Computed values

TiNbN<sub>2</sub> (P4/mmm)
functional: RPBE
DOS near E<sub>F</sub> (about ±0.2 eV): 0.467 states/eV per atom
⟨v<sub>F</sub>⟩: 7.877 10⁵ m/s

LiCuH2 (P63/mmc)
functional: MACE-MPA-0 (machine-learned potential)
formation enthalpy: -0.05 eV atom⁻¹

Be3MgO4 (I-42m), -1% biaxial strain in the (100) plane
functional: r²SCAN
theoretical smallest direct gap: 6.755 eV

CsRbSnBr<sub>2</sub>Cl<sub>4</sub> (I-4m2)
functional: LDA
theoretical electronic band gap: 1.79 eV

Ge<sub>2</sub>SnTiO<sub>6</sub> (Amm2)
functional: PBE
mean atomic volume: 13.4 Å3/atom

Hf<sub>3</sub>N<sub>2</sub> (R3m), -1.6% equibiaxial strain in (10-10)
functional: PBE
DOS near E<sub>F</sub> (about ±0.2 eV): 0.583 states/eV per atom
strain energy per atom: 9.813 meV/atom
direction-averaged in-plane stress σ<sub>ip</sub> (positive for tension): -7.115 GPa

GeBiSbSe<sub>4</sub>, ultrathin sheet
functional: LDA
remark: doubtful
workfunction: 5.19 eV

Cu<sub>2</sub>ScAlO<sub>4</sub> (P-6m2)
functional: LDA
theoretical smallest direct gap: 2.201 eV